{"formula": "Li6VBr2Cl6", "sg": "Fm-3m", "xc": "PET-OMat-S (machine-learned potential)", "mixing energy relative to Li6VCl8 and Li6VBr8 in the Fm-3m structure [meV/atom]": 11.41, "Poisson's ratio (Voigt–Reuss–Hill average)": 0.246, "polycrystalline longitudinal sound velocity [km/s]": 4.056, "v_t (polycrystal) [km/s]": 2.352, "θ_D from the mean sound velocity [K]": 288.4}
{"formula": "Li6VBr4Cl4", "sg": "I4/mmm", "xc": "PET-OMat-S (machine-learned potential)", "remark": "doubtful: the cell and its end members may not have kept one structure", "mixing energy relative to Li6VCl8 and Li6VBr8 in the Fm-3m structure [meV/atom]": 10.35}